Computed values

According to r²SCAN+rVV10, RhTe₆Cl₃ (R-3c) has an enthalpy of formation of -0.4 eV per atom.
According to r2SCAN meta-GGA, Gd4Mg3Co2 (P2/m) has an enthalpy of formation of -0.1 eV per atom.
According to DFT (PBE), BaZnSbAs (P4/nmm) has an enthalpy of formation of -0.7 eV per atom.
At the r²SCAN+D4 level, SbAsCl₂F₆ (Pmmn) shows an enthalpy of formation of -2.0 eV per atom.
According to r²SCAN+rVV10, (AsCl3)(AsF3) (Pmn21) has an enthalpy of formation of -1.6 eV per atom.
At the r2SCAN meta-GGA level, LiCo₂Se₂ (P-4m2) shows an enthalpy of formation of -0.5 eV per atom.
At the DFT (PBE) level, Mg₂CoNi₃ (P6₃/mmc) shows an enthalpy of formation of -0.2 eV per atom.
According to r²SCAN+U, Mn3Fe2SiO8 (Imm2) has an enthalpy of formation of -2.0 eV per atom.
At the r2SCAN meta-GGA level, Mg(ClO₄)₂ (I-4m2) shows an enthalpy of formation of -0.4 eV per atom. Experiment gives Mg(ClO4)2 (P21/c) a formation enthalpy of -135.97 kcal/mol (298 K).
According to r2SCAN meta-GGA, NaAuO (I4/mmm) has an enthalpy of formation of -0.9 eV per atom.
According to r²SCAN+U+rVV10, MoSCl₃ (C2/c) has an enthalpy of formation of -0.9 eV per atom.
According to r²SCAN+rVV10, CdBe₃Te₄ (I-42m) has an enthalpy of formation of -0.4 eV per atom.
At the r2SCAN meta-GGA level, Sc2TlGa5 (Cmmm) shows an enthalpy of formation of -0.4 eV per atom.
At the r2SCAN meta-GGA level, Rb₂HfZr₃O₉ (R3m) shows an enthalpy of formation of -3.3 eV per atom.
According to r2SCAN meta-GGA, CaSb₂ (P4/nmm) has an enthalpy of formation of -0.6 eV per atom.
According to r²SCAN+rVV10, Ba₂MgBi₆ (Fm-3m) has an enthalpy of formation of -0.5 eV per atom.